Calculations on NiCuAl2 (space group P4/mmm) (-4.5% biaxial strain in the (110) plane, other dimensions held) with PBE (remark: without LO-TO splitting) yield a top optical phonon of 402 cm-1.
With r2SCAN, we obtain for SrCaAsI (space group Pmm2) (remark: without LO-TO splitting) a top optical phonon of 240 cm-1.